{"compound": "CaWMoO7", "space_group": "P-1", "method": "DFT-r2SCAN", "magnetic moment per atom [Bohr magnetons per atom]": 0.00}
{"compound": "Cs2NbBr6", "space_group": "I4/mmm, No. 139", "method": "DFT-HSE06", "theoretical minimum direct energy gap [eV]": 1.45}